Computed values

We ran r2SCAN meta-GGA on the (10-10) surface of Li2S in P63/mmc and found that its specific surface energy is 0.25 J/m².
When the (2 0 1) face of SrIn2I8 (strontium indium iodide) in C2/m is calculated with r2SCAN+rVV10, the specific surface energy is 0.16 J/m².
We ran r2SCAN meta-GGA on the (0 0 1) face of RbNaZn3O4 (rubidium sodium zinc oxide) in Cm and found that its specific surface energy is 0.60 J/m².
We ran r2SCAN+rVV10 on the (0 0 1) face of KLa2CuSe4 (potassium lanthanum copper selenide) in Cmcm and found that its specific surface energy is 0.55 J/m².
We ran r2SCAN+rVV10 on the (1 1 1) face of NaTlS3 (sodium thallium sulfide) in Cm and found that its specific surface energy is 0.33 J/m².
We ran r2SCAN meta-GGA on the (011) surface of ReCoBe in Imma and found that its specific surface energy is 3.02 J/m².
We ran r2SCAN meta-GGA on the (10-10) face of HfNbInC (hafnium niobium indium carbide) in P-3m1 and found that its specific surface energy is 1.86 J/m².
We ran r2SCAN meta-GGA on the (10-10) surface of hexagonal antiperovskite Ba3SbN in P63/mmc and found that its specific surface energy is 0.45 J/m².